Simulation summary

orthorhombic SrO2 in No. 62 by DFT (PBEsol) (remark: doubtful: the k-points may have missed a band edge, or a crossing of bands) => electron effective mass 1.13 mₑ
rhombohedral Na2InBiBr6 in No. 146 by r2SCAN meta-GGA (remark: doubtful) => electron effective mass 1.07 mₑ
trigonal Na2Ta2Se3S in No. 156, +2% biaxial strain in the (0001) plane, other dimensions held by r2SCAN meta-GGA => electron effective mass 0.57 mₑ
hexagonal CsScS2 in No. 194, at 0.5 GPa by DFT (PBEsol) => electron effective mass 0.52 mₑ
tetragonal KLiCrO4 in No. 82, +2% biaxial strain in the (001) plane by r²SCAN+rVV10 => electron effective mass 3.94 mₑ
thortveitite-type Mg2As2O7 in No. 12, +2% uniaxial strain along [010] by HSE06 hybrid DFT => electron effective mass 0.41 mₑ
triclinic Sr10N4SeS3 in No. 1, -2% biaxial strain in the (010) plane by HSE06 hybrid DFT => electron effective mass 0.31 mₑ
triclinic C32H30O8S2 in No. 2, at 1 GPa by HSE06+D3(BJ) (remark: doubtful: the cell isn't fully relaxed) => electron effective mass 3.79 mₑ
tetragonal RbMg4Sb3 in No. 123, +1% uniaxial strain along [001], other dimensions held by HSE06 hybrid DFT => electron effective mass 0.36 mₑ
trigonal Ga3AlPAs3 in No. 156, +2% biaxial strain in the (10-10) plane by r²SCAN+D3(BJ) => electron effective mass 0.08 mₑ
monoclinic Mg3ZnSe3Te in No. 6 by DFT (PBEsol) => electron effective mass 0.16 mₑ
monoclinic Cu2MgSiSSe3 in No. 8 by r2SCAN meta-GGA => electron effective mass 0.19 mₑ